Ir₃Zn₂Ga (space group Cmmm, #65), (010) surface, 19.1 Å slab by OFR2 → calculated band gap 0.00 eV
In₃N₂As (space group P3m1, #156), Sn incorporated on the As sublattice (site 2 of 2), 1-in-6 replacement by PBEsol (remark: doubtful) → net spin magnetisation per cell 0.485 μ_B, largest single-site spin moment (m_max) 0.081 μ_B